First-principles data

Crystal & System & Method & Remark & Result \\
\hline
gas-phase reaction TaCl5(NCMe) → TaCl5 + MeCN & NCMe: acetonitrile & r²SCAN-D4//PBE0-D3(BJ) & not checked against measurements & bond dissociation enthalpy at 298 K 77.4 kJ/mol \\
gas-phase reaction Mg(vinyl)Cl → MgCl + vinyl & - & ωB97M-V//PBE0-D3(BJ) & not checked against measurements & bond dissociation enthalpy at 298 K 305.2 kJ/mol; Gibbs energy of reaction at 298 K and 1 bar 261 kJ/mol; Gibbs energy of reaction at 500 K and 1 bar 230 kJ/mol; Gibbs energy of reaction at 700 K and 1 bar 199 kJ/mol \\
gas-phase reaction Ca(Me-amd)2 → Ca(Me-amd) + Me-amd & Me-amd: N,N'-dimethylacetamidinato & r²SCAN-D4//PBE0-D3(BJ) & not checked against measurements & bond dissociation enthalpy at 298 K 399.9 kJ/mol \\
the gas-phase reaction MoCl4(OH) → MoCl4 + OH & - & r²SCAN-D4//PBE0-D3(BJ) & not checked against measurements & bond dissociation enthalpy at 298 K 259.9 kJ/mol \\
the gas-phase reaction Sc(SH)3 → Sc(SH)2 + SH & - & ωB97M-V//PBE0-D3(BJ) & not checked against measurements & bond dissociation enthalpy at 298 K 377.2 kJ/mol; Gibbs energy of reaction at 298 K and 1 bar 331 kJ/mol; Gibbs energy of reaction at 500 K and 1 bar 299 kJ/mol; Gibbs energy of reaction at 700 K and 1 bar 268 kJ/mol \\
gas-phase reaction TiF4(OH2) → TiF4 + H2O & - & CCSD(T)//PBE0-D3(BJ) & not checked against measurements & bond dissociation enthalpy at 298 K 50.0 kJ/mol \\
the gas-phase reaction ZnCl(OSiMe3) → ZnCl + OSiMe3 & - & CCSD(T)//PBE0-D3(BJ) & not checked against measurements & bond dissociation enthalpy at 298 K 448.6 kJ/mol \\
gas-phase reaction YCl2(NHMe) → YCl2 + NHMe & - & CCSD(T)//PBE0-D3(BJ) & not checked against measurements & bond dissociation enthalpy at 298 K 393.2 kJ/mol \\
gas-phase reaction Mg(SiH3)Cl → MgCl + SiH3 & - & CCSD(T)//PBE0-D3(BJ) & not checked against measurements & bond dissociation enthalpy at 298 K 248.4 kJ/mol \\
the gas-phase reaction Co(allyl)(CO)3 → Co(allyl)(CO)2 + CO & - & ωB97M-V//PBE0-D3(BJ) & this method missed its lab check & bond dissociation enthalpy at 298 K 85.2 kJ/mol; Gibbs energy of reaction at 298 K and 1 bar 39 kJ/mol; Gibbs energy of reaction at 500 K and 1 bar 7 kJ/mol; Gibbs energy of reaction at 700 K and 1 bar -25 kJ/mol \\
the gas-phase reaction CuF2 → CuF + F & - & CCSD(T)//PBE0-D3(BJ) & a large T1 diagnostic & bond dissociation enthalpy at 298 K 370.9 kJ/mol \\
gas-phase reaction ReO3(NEtMe) → ReO3 + NEtMe & - & r²SCAN-D4//PBE0-D3(BJ) & not checked against measurements & bond dissociation enthalpy at 298 K 349.2 kJ/mol \\
gas-phase reaction Ir(hfac)(C2H4)2 → Ir(C2H4)2 + hfac & hfac: hexafluoroacetylacetonato & ωB97M-V//PBE0-D3(BJ) & not checked against measurements & bond dissociation enthalpy at 298 K 382.4 kJ/mol; Gibbs energy of reaction at 298 K and 1 bar 315 kJ/mol; Gibbs energy of reaction at 500 K and 1 bar 267 kJ/mol; Gibbs energy of reaction at 700 K and 1 bar 219 kJ/mol \\
the gas-phase reaction LaEtCl2 → LaCl2 + Et & - & r²SCAN-D4//PBE0-D3(BJ) & not checked against measurements & bond dissociation enthalpy at 298 K 251.4 kJ/mol \\
gas-phase reaction IrCp(CO)(CNMe) → IrCp(CO) + CNMe & CNMe: methyl isocyanide & CCSD(T)//PBE0-D3(BJ) & not checked against measurements; a ground state's spin is unsure & bond dissociation enthalpy at 298 K 289.9 kJ/mol \\
gas-phase reaction CrF3 → CrF2 + F & - & ωB97M-V//PBE0-D3(BJ) & - & bond dissociation enthalpy at 298 K 443.6 kJ/mol; Gibbs energy of reaction at 298 K and 1 bar 403 kJ/mol; Gibbs energy of reaction at 500 K and 1 bar 375 kJ/mol; Gibbs energy of reaction at 700 K and 1 bar 347 kJ/mol \\
the gas-phase reaction Bi(SiMe3)Cl2 → BiCl2 + SiMe3 & - & PBE0-D3(BJ) & not checked against measurements & bond dissociation enthalpy at 298 K 223.1 kJ/mol; reaction entropy at 298 K and 1 bar 174 J/(mol K) \\
gas-phase reaction TaHCl4 → TaHCl3 + Cl & - & PBE0-D3(BJ) & - & bond dissociation enthalpy at 298 K 387.8 kJ/mol; reaction entropy at 298 K and 1 bar 150 J/(mol K) \\
gas-phase reaction MoBr → Mo + Br & - & PBE0-D3(BJ) & - & bond dissociation enthalpy at 298 K 310.8 kJ/mol; reaction entropy at 298 K and 1 bar 87 J/(mol K) \\
gas-phase reaction BiMe2(NEt2) → BiMe2 + NEt2 & - & PBE0-D3(BJ) & not checked against measurements & bond dissociation enthalpy at 298 K 164.1 kJ/mol; reaction entropy at 298 K and 1 bar 191 J/(mol K) \\
gas-phase reaction NbCl5(C2H4) → NbCl5 + C2H4 & - & CCSD(T)//PBE0-D3(BJ) & not checked against measurements & bond dissociation enthalpy at 298 K 23.8 kJ/mol \\
gas-phase reaction BCl2(Me-amd) → BCl(Me-amd) + Cl & Me-amd: N,N'-dimethylacetamidinato & ωB97M-V//PBE0-D3(BJ) & not checked against measurements & bond dissociation enthalpy at 298 K 437.1 kJ/mol; Gibbs energy of reaction at 298 K and 1 bar 396 kJ/mol; Gibbs energy of reaction at 500 K and 1 bar 366 kJ/mol; Gibbs energy of reaction at 700 K and 1 bar 336 kJ/mol \\
the gas-phase reaction HfF(OH)3 → HfF(OH)2 + OH & - & ωB97M(2)//PBE0-D3(BJ) & not checked against measurements & bond dissociation enthalpy at 298 K 542.7 kJ/mol \\
the gas-phase reaction Ta(NEt)(NH2)3 → Ta(NEt)(NH2)2 + NH2 & - & CCSD(T)//PBE0-D3(BJ) & not checked against measurements & bond dissociation enthalpy at 298 K 422.9 kJ/mol \\